First-principles data

formula  symmetry  functional  remark  energy of formation [eV per atom]
Ta2VSi6  C222  DFT-LDA  doubtful: it includes the strain energy of another functional's geometry  -0.54
Li2GeO3  P212121  PBEsol+D3(BJ)  doubtful: it includes the strain energy of another functional's geometry  -1.95
K2Mg2PAs  P4mm  PET-OMAD-S (machine-learned potential)  -  -0.67
calcium hexafluorotitanate  Fm-3m  SevenNet-0+D3(BJ) (machine-learned potential)  -  -3.60
SnPt2Se6  P-3m1  r²SCAN+D3(BJ)+SOC  -  -0.43
Li6Cl2I3Br  P1  GGA-PBEsol  -  -1.57
Ti3MoSi2  P4/mmm  BLYP+SOC  doubtful: it includes the strain energy of another functional's geometry  -0.29
Sc3InO  Pm-3m  mBEEF  -  -1.58
Rb4RhO4  C2/m  MACE-MPA-0 (machine-learned potential)  -  -1.22
Hf3Ru2Au  P4/mmm  r²SCAN+rVV10  -  -0.71
Cs2LiAlF6  P-3m1  TM  -  -3.30
TaNb2RuN4  P3m1  SCAN  doubtful: it includes the strain energy of another functional's geometry  -0.72
LuHTeSe  Pm  DFT-LDA  -  -0.90
BaMg2P2O8  P-3  HSE  -  -2.91
GaGeSb2  R-3m  DFT-LDA  -  0.06
Ba4Cu  Pm-3m  r²SCAN+D3(BJ)-ATM  -  0.06